DFT (PBEsol) predicts that a neutral Co vacancy in LuCo3B2 [P6/mmm] (36-atom cell, from the pure elements) has a defect formation energy of 2.61 eV. DFT-LDA gives a neutral molybdenum-on-ruthenium antisite (8-fold site) in AlCuMo$_2$Ru$_4$ [R$\bar{3}$m] (32-atom cell, from the pure elements) (remark: doubtful: it includes the strain energy of another functional's geometry) a defect formation energy of 0.56 eV. r²SCAN+rVV10 predicts that a neutral interstitial hydrogen atom in Cu$_3$Pd [P6$_3$/mmc] (24-atom cell, Pd-rich) has a defect formation energy of 0.20 eV. r²SCAN+rVV10+SOC predicts that a neutral Si vacancy (next to 4 Co, 2 Ni and 2 Si) in Co2Ni2GeSi3 [Pm] (32-atom cell, from the pure elements) (remark: doubtful: it includes the strain energy of another functional's geometry) has a defect formation energy of 3.38 eV. HSE06 hybrid DFT gives a neutral aluminum-on-titanium antisite (6-fold site) in Al$_3$C$_4$Si$_2$Ti$_3$ [P$\bar{3}$m1] (48-atom cell, from the pure elements) (remark: doubtful: it includes the strain energy of another functional's geometry) a defect formation energy of 2.35 eV. r²SCAN+rVV10 gives neutral interstitial gallium in GaO$_3$Sc [R3] (40-atom cell, from the pure elements) a defect formation energy of 3.61 eV. DFT (PBEsol) gives a neutral oxygen-site vacancy (next to 1 Fe and 1 Li) in FeLiO$_6$Pb$_2$ [R3] (40-atom cell, from the pure elements) (remark: doubtful: the cell isn't fully relaxed) a defect formation energy of 1.52 eV. DFT (PBEsol) predicts that a neutral interstitial hydrogen atom in Ba$_2$Pt$_3$Zn$_6$ [P31m] (33-atom cell, from the pure elements) has a defect formation energy of -0.32 eV. r²SCAN+D3(BJ)-ATM predicts that a neutral gallium-on-silver antisite in Ag$_3$Bi$_3$GaS$_8$ [R$\bar{3}$m] (30-atom cell, from the pure elements) has a defect formation energy of -1.13 eV. MS1 predicts that a neutral antimony-site vacancy (site 2 of 2) in Al$_3$AsPSb [C222] (72-atom cell, from the pure elements) (remark: doubtful: it includes the strain energy of another functional's geometry) has a defect formation energy of 2.17 eV. SevenNet-0 (machine-learned potential) predicts that a neutral tin-on-scandium antisite in AgScSe$_4$Sn$_2$ [P2/m] (32-atom cell, from the pure elements) has a defect formation energy of 2.65 eV. WC predicts that a neutral antimony-site vacancy (site 5 of 5) in As$_3$Ga$_4$In$_4$Sb$_5$ [Pmm2] (32-atom cell, from the pure elements) (remark: doubtful: it includes the strain energy of another functional's geometry) has a defect formation energy of 2.12 eV. HSE06 hybrid DFT predicts that a neutral indium-site vacancy in a sheet of InSe$_2$ (24-atom cell, In-rich) (remark: doubtful: it includes the strain energy of another functional's geometry) has a defect formation energy of 4.41 eV. DFT (PBEsol) predicts that a neutral yttrium-site vacancy in Fe$_4$Si$_4$Y$_3$ [I$\bar{4}$3m] (33-atom cell, from the pure elements) has a defect formation energy of 3.52 eV. DFT-LDA gives a neutral tellurium-site vacancy (next to 4 Zn) in MgTe$_3$Zn$_2$ [I$\bar{4}$m2] (30-atom cell, from the pure elements) (remark: doubtful: it includes the strain energy of another functional's geometry) a defect formation energy of 3.42 eV. PET-OMAD-S (machine-learned potential) predicts that a neutral magnesium-on-indium antisite in AuIn$_2$La$_3$Mg$_3$ [P31m] (27-atom cell, from the pure elements) has a defect formation energy of 1.24 eV. MACE-MPA-0 (machine-learned potential) predicts that a neutral barium-site vacancy in BaInP [P4/nmm] (24-atom cell, from the pure elements) has a defect formation energy of 4.57 eV. r²SCAN+SOC predicts that a neutral As vacancy in Hf2AsP [R3m] (52-atom cell, from the pure elements) (remark: doubtful: it includes the strain energy of another functional's geometry) has a defect formation energy of 3.99 eV. DFT-LDA gives a neutral S vacancy (next to 2 Sn and 1 W) in a sheet of TaW2SnS8 (36-atom cell, from the pure elements) (remark: doubtful: it includes the strain energy of another functional's geometry) a defect formation energy of 1.07 eV. r²SCAN-L predicts that a neutral aluminum-site vacancy (next to 9 Al and 2 Ni) in Al$_{12}$NiRu [Amm2] (28-atom cell, from the pure elements) (remark: doubtful: it includes the strain energy of another functional's geometry) has a defect formation energy of 0.08 eV. r2SCAN meta-GGA predicts that a neutral lead-site vacancy (next to 1 Se and 5 Te) in CdPb$_2$SeTe$_2$ [C2/m] (36-atom cell, from the pure elements) (remark: doubtful: the cells may differ in a second way, such as a distortion that only some of them made, so their differences needn't come from the stated change) has a defect formation energy of 1.92 eV. BEEF-vdW gives a neutral niobium-site vacancy in Mo$_2$NbW [Fm$\bar{3}$m] (32-atom cell, from the pure elements) (remark: doubtful: it includes the strain energy of another functional's geometry) a defect formation energy of 4.11 eV. r2SCAN meta-GGA predicts that a neutral O interstitial in Ba3FeSn2O9 [P-3m1] (30-atom cell, from the pure elements) (remark: doubtful: the cells may differ in a second way, such as a distortion that only some of them made, so their differences needn't come from the stated change) has a defect formation energy of 1.51 eV. HSE06 hybrid DFT gives a neutral Sb-on-As antisite in B4PAsSb2 [I-42m] (32-atom cell, from the pure elements) (remark: doubtful: it includes the strain energy of another functional's geometry) a defect formation energy of 0.62 eV. r²SCAN+rVV10 gives a neutral chlorine-site vacancy in Cl$_4$Cs$_2$I$_2$Te [I4/mmm] (36-atom cell, from the pure elements) (remark: doubtful: it includes the strain energy of another functional's geometry) a defect formation energy of 2.11 eV. DFT-LDA predicts that neutral interstitial oxygen in MoO$_{12}$W$_4$ [I4/mmm] (34-atom cell, from the pure elements) (remark: doubtful: it includes the strain energy of another functional's geometry) has a defect formation energy of -1.60 eV. GAM gives a neutral Rh interstitial in Sr3Rh2Cu [R-3c] (24-atom cell, from the pure elements) (remark: doubtful: it includes the strain energy of another functional's geometry) a defect formation energy of 0.66 eV. r2SCAN meta-GGA predicts that a neutral In vacancy (site 5 of 6) in In3NPSb [Cm] (36-atom cell, from the pure elements) has a defect formation energy of 2.77 eV. DFT (PBEsol) gives a neutral Te interstitial in Cd5HgSe4Te2 [Cm] (36-atom cell, from the pure elements) a defect formation energy of 1.70 eV. MACE-MPA-0 (machine-learned potential) gives a neutral lead-site vacancy (site 4 of 4) in Pb$_7$Se$_5$Te$_2$ [C2/m] (42-atom cell, from the pure elements) a defect formation energy of 1.41 eV. OFR2 gives a neutral Ir vacancy in K2IrO4 [C2/m] (28-atom cell, from the pure elements) (remark: doubtful: it includes the strain energy of another functional's geometry) a defect formation energy of 7.33 eV. r²SCAN+rVV10 gives a neutral francium-site vacancy in Cl$_3$CuFr [C2/c] (30-atom cell, from the pure elements) a defect formation energy of 5.41 eV.